Q: What does BLYP give for the (001) surface of FeB-type TiSi [Pnma] (5.0 Å film) (remark: doubtful: it includes the strain energy of another functional's geometry)?
A: The surface energy γ is 1.87 J m⁻².

Q: What does PBE give for Se substituting for Cl in LuBi2O4Cl [P4/mmm] (1 in 4)?
A: The substitution energy is 2.51 eV.

Task: estimate the TPSS result for a neutral missing Y atom (site 2 of 2) in Nb1 O8 Ta1 Y2 [C2] (24-atom cell, μ$_{i}$ = μ$_{i}$(pure element)) (remark: doubtful: it includes the strain energy of another functional's geometry).
Answer: formation energy E$_{f}$ 15.38 eV

Task: estimate the PBEsol result for Ge1 O6 Ti2 [C222].
Answer: Γ-point frequency of the computational cell's topmost phonon branch 994.5 1/cm

Q: What does PBE+D3(BJ) give for the (11$\bar{2}$0) Al2 As1 Bi1 surface [R3m] (film 6.4 angstroms in thickness) (remark: doubtful: it includes the strain energy of another functional's geometry)?
A: The surface energy γ is 0.66 J m⁻².

Task: estimate the PBE result for the (100) Pb5 S3 Se2 surface [Imm2] (film 8.6 angstroms in thickness).
Answer: electron affinity (EA) 3.33 eV

Task: estimate the HSE06@PBE result for a sheet of S1 Se1 W1 [P$\bar{3}$m1] (layer count 2) (remark: doubtful).
Answer: ionization potential (IP) 4.50 eV

Task: estimate the PBE result for a neutral H interstitial in Al1 Ga1 O6 Sc2 [Cm] (30-atom cell, μ$_{i}$ = μ$_{i}$(pure element)) (remark: doubtful: it includes the strain energy of another functional's geometry).
Answer: formation energy E$_{f}$ 1.69 eV

Q: What does PBE give for Ca1 Li3 [Pm$\bar{3}$m]?
A: The calculated band gap E$_{g}$ is 0.00 eV.

Task: estimate the PBE result for a sheet of S6 Se1 Te1 W2 Zr2 (remark: doubtful).
Answer: work function 5.45 eV

Q: What does PBE+D3(BJ) give for Cs2CdCl3F [I4mm] (remark: doubtful)?
A: The direction-averaged hole mass m$_{h}$ (harmonic mean) is 1.764 mₑ.

Q: What does PBE give for PtZnSn2 [P-3m1]?
A: The c$_{13}$ is 44.80 GPa, the c$_{33}$ is 151.2 GPa and the c$_{44}$ is 28.72 GPa.

Q: What does PBE0 give for the (100) As1 In3 P2 surface [Imm2] (film 8.4 angstroms in thickness)?
A: The calculated band gap E$_{g}$ is 2.48 eV.

Task: estimate the SevenNet-0 (machine-learned potential) result for Hf1 Nb1 O8 Zr2 [I$\bar{4}$2m] (remark: doubtful: the cell and its end members may not have kept one structure).
Answer: ΔE$_{mix}$ vs. P$\bar{4}$m2 ZrNbO$_{4}$ and P$\bar{4}$m2 ZrHfO$_{4}$ 6.802 meV atom⁻¹

Task: estimate the LDA result for a sheet of I4 Mg1 Zn1 [P2/m] (number of layers: 1).
Answer: electron affinity (EA) 4.49 eV

Q: What does RPBE give for a (001) film of Ag2 Pd1 (~9 Å slab cut parallel to {110} of the cubic parent structure, with Li occupying the outermost Ag sites)?
A: The electronic density of states at the Fermi level N(E$_{F}$) is 0.250 states/eV per atom.

Q: What does revPBE give for the (001) Mo2 Nb2 W1 surface [C2/m] (film 8.2 angstroms in thickness) (remark: doubtful: it includes the strain energy of another functional's geometry)?
A: The surface energy γ is 2.89 J m⁻².

Task: estimate the PBEsol result for Ga at the Ge position in Ge1 Si7 [Amm2] (1/4 substitution).
Answer: calculated E$_{gap}$ (HOMO-LUMO) 0.000 eV

Q: What does r2SCAN give for a neutral O interstitial in C1 V2 [P$\bar{3}$m1] (supercell size: 27 atoms, chemical potential limit: V-rich) (remark: doubtful: it includes the strain energy of another functional's geometry)?
A: The formation energy E$_{f}$ is -2.84 eV.

Task: estimate the PET-OMat-S (machine-learned potential) result for Cu1 Fe1 O1 Se1 [P3m1] (remark: not the ground state).
Answer: volume per atom 16.7 Å3/atom

Q: What does LDA give for Bi2 Hf1 Sb4 Sr1 [P4/mmm]?
A: The density of states within about 0.4 eV of the Fermi energy is 0.600 states/eV per atom.

Task: estimate the WC result for Ag1 Ba3 N1 [P6$_{3}$/mmc].
Answer: c$_{11}$ 31.86 GPa, c$_{12}$ 19.47 GPa, c$_{13}$ 6.62 GPa, c$_{33}$ 57.26 GPa, c$_{44}$ -30.86 GPa and Γ-point frequency of the computational cell's topmost phonon branch 446.2 1/cm

Task: estimate the PBEsol result for a neutral N interstitial in In4 Te3 [R$\bar{3}$m] (28 atoms per supercell).
Answer: density of states within about 0.4 eV of the Fermi energy 0.397 states/eV per atom

Q: What does PBE give for the (11$\bar{2}$0) Lu1 Si2 surface [P6/mmm] (film 4.1 angstroms in thickness)?
A: The density of states within about 0.2 eV of the Fermi energy is 0.766 states/eV per atom.